Calculated properties

tetragonal TlLa4Se3 (No. 139)
functional: DFT (r2SCAN)
net spin moment: 0.0 μB/atom

tetragonal MgZnSi2Sb4 (No. 82)
functional: hybrid DFT (HSE06)
net spin moment: 0.0 μB/atom

monoclinic K2PaF7 (No. 15)
functional: r2SCAN+rVV10
net spin moment: 0.0 μB/atom

monoclinic Y2Mo2Si2C (No. 12)
functional: DFT (r2SCAN)
net spin moment: 0.0 μB/atom

Zr2Be2Tl (P4/mbm)
functional: DFT (r2SCAN)
net spin moment: 0.0 μB/atom

tetragonal Nb4NiBi2 (No. 140)
functional: DFT (r2SCAN)
net spin moment: 0.0 μB/atom

orthorhombic Rb2SiAs2 (No. 72)
functional: DFT (r2SCAN)
net spin moment: 0.0 μB/atom

CaLaFeMoO6 (Pc)
functional: r2SCANh
net spin moment: 0.3 μB/atom

tetragonal TiTa8 (No. 139)
functional: DFT-PBEsol
net spin moment: 0.0 μB/atom

monoclinic Ba2Al (No. 12)
functional: DFT (r2SCAN)
remark: the magnetic order is undecided
net spin moment: 0.2 μB/atom

Cd8Te7S (F-43m)
functional: r2SCAN+rVV10
net spin moment: 0.0 μB/atom

scheelite-type EuMoO4
functional: r2SCAN+U
net spin moment: 1.2 μB/atom

hexagonal FeSn2 (No. 180)
functional: DFT (r2SCAN)
net spin moment: 0.7 μB/atom

Zr3TaN2 (Cmcm)
functional: DFT (r2SCAN)
net spin moment: 0.0 μB/atom

Na2O (Fm-3m)
functional: r2SCAN0
net spin moment: 0.0 μB/atom

orthorhombic ZrTaOs (No. 74)
functional: DFT (r2SCAN)
net spin moment: 0.0 μB/atom

orthorhombic La3Ir (No. 62)
functional: DFT (r2SCAN)
net spin moment: 0.2 μB/atom

SbSiSe (Pnna)
functional: HSE06+D3
net spin moment: 0.0 μB/atom

monoclinic Mg2Si2AsP3 (No. 5)
functional: r2SCANh
net spin moment: 0.0 μB/atom

cubic NaHf3N4 (No. 221)
functional: DFT (r2SCAN)
net spin moment: 0.0 μB/atom

trigonal CsAu3Se2 (No. 164)
functional: rev-vdW-DF2
net spin moment: 0.0 μB/atom

tetragonal MgBe2N2 (No. 140)
functional: r2SCAN+rVV10
net spin moment: 0.0 μB/atom

tetragonal Cd2GeSe4 (No. 82)
functional: r2SCAN+rVV10
net spin moment: 0.0 μB/atom

tetragonal Ti2SnO6 (No. 136)
functional: r2SCAN+rVV10
net spin moment: 0.0 μB/atom